Computed values

Ti replacing Hf (TiHf) in m-HfO2 (charge -2, spin 1, about C1 symmetry, nucleus: Hf with 7 O at 1.97 to 2.29 Å, 3.92 Å from the atom with the most spin) was studied in HSE06 (remark: hardly checked against measurements for such a metal; the isotropic part lacks core polarization), where its A_iso(¹⁷⁷Hf) equals 2.12 MHz and its dipolar ¹⁷⁷Hf hyperfine coupling constant T (A∥ = a_iso + 2T) equals -0.14 MHz.